LaCuSn3 (Cmmm) was studied in DFT-r2SCAN, where its heat of formation equals -0.47 eV/atom.
Within DFT-r2SCAN, Sc5PtAu4 (No. 123) is found to have a heat of formation of -0.95 eV/atom.
Within r2SCAN+U+rVV10, FrFe2Cl8 (No. 12) is found to have a heat of formation of -1.11 eV/atom.
MgZr7 (Fm-3m) was studied in DFT-r2SCAN, where its heat of formation equals 0.10 eV/atom.
Within DFT-r2SCAN, K6Na14MgTl18 (No. 200) is found to have a heat of formation of -0.20 eV/atom.
Within DFT-r2SCAN, Ti11Se4 (No. 12) is found to have a heat of formation of -0.75 eV/atom.
RbCaPuBr6 (No. 163) was studied in r2SCAN+U, where its heat of formation equals -2.12 eV/atom.
Within r2SCAN+rVV10, Rb2U2SnSe6 (No. 12) is found to have a heat of formation of -1.37 eV/atom.
Within DFT-r2SCAN, La6Co3Zn (No. 11) is found to have a heat of formation of 0.00 eV/atom.
Within DFT-r2SCAN, LaCuW2O8 (No. 2) is found to have a heat of formation of -2.46 eV/atom.
Within DFT-r2SCAN, Ti3Nb2Ga2 (No. 166) is found to have a heat of formation of -0.33 eV/atom.
CaZr2F11 (No. 72) was studied in DFT-r2SCAN, where its heat of formation equals -3.72 eV/atom.
La4Ga2P (No. 12) was studied in DFT-r2SCAN, where its heat of formation equals -0.87 eV/atom.
Within DFT-r2SCAN, ZrZn2Sb (No. 119) is found to have a heat of formation of -0.35 eV/atom.
Within DFT-r2SCAN, ZrSb(PO4)3 (No. 161) is found to have a heat of formation of -2.48 eV/atom.
La5Fe2Bi (No. 69) was studied in DFT-r2SCAN, where its heat of formation equals -0.21 eV/atom.
SrPd2Ag (R-3m) was studied in DFT-r2SCAN, where its heat of formation equals -0.50 eV/atom.
Sr2PbTiO6 (No. 14) was studied in DFT-r2SCAN, where its heat of formation equals -2.66 eV/atom.
Within DFT-r2SCAN, LaCuSnSe2S (Cmcm) is found to have a heat of formation of -1.13 eV/atom.
Within r2SCAN+rVV10, Rb4RhAsCl12 (P4/mmm) is found to have a heat of formation of -1.54 eV/atom.
Within r2SCAN+U+rVV10, FeTeBr7 (P1) is found to have a heat of formation of -0.49 eV/atom.
Cu3Mg(OH)6Cl2 (R-3m) was studied in DFT-r2SCAN, where its heat of formation equals -1.20 eV/atom.
YHfAg4 (No. 123) was studied in DFT-r2SCAN, where its heat of formation equals -0.14 eV/atom.
Within DFT-r2SCAN, Sc6Si2Bi (No. 71) is found to have a heat of formation of -0.61 eV/atom.